Within HSE06//r2SCAN+rVV10, the reaction O(surface) + H2S(g) → S(surface) + H2O(g) on initially bare anatase TiO2(101), after replacing 7.8 O per nm² by S (cell area 1.16 nm²) (remark: not checked against measurements) is found to have an integral reaction energy at this coverage, averaged from zero coverage of 0.54 eV and a mean energy of reaction for raising the coverage from 5.2 per nm² to this value of 1.11 eV.
Within rev-vdW-DF2//r2SCAN+rVV10, the reaction H(surface) + HF(g) → F(surface) + H2(g) on silicon (110), monolayer hydrogen-terminated (one H per top Si atom), after 2.4 H per nm² are replaced by fluorine (cell area 1.25 nm²) (remark: r2SCAN+rVV10 missed its lab check on metals) is found to have an integral reaction energy at this coverage, averaged from zero coverage of -0.99 eV and a mean energy of reaction for raising the coverage from 0.8 per nm² to this value of -0.98 eV.